| Compound | Symmetry | Case | Method | Remark | Harmonic mean of the directional hole effective masses [mₑ] |
|---|---|---|---|---|---|
| AsLiRuZr | No. 216 | - | r²SCAN | - | 0.630 |
| Li4NCl | R-3m | -1% biaxial strain in the (0001) plane | LDA | doubtful | 0.960 |
| Ba3GeO3S2 | No. 160 | - | HSE | - | 0.777 |
| Ag4TiSe4 | I-42m | - | TASK | - | 1.252 |
| CaCu2Se2 | No. 164 | - | LDA | - | 0.229 |
| BiRb2Te4Y | No. 10 | - | v2-sregTM | doubtful | 0.635 |
| Ga2AlNP2 | Imm2 | - | SCAN | - | 0.266 |
| In2MgSSeTe2 | No. 1 | - | LDA | doubtful | 0.261 |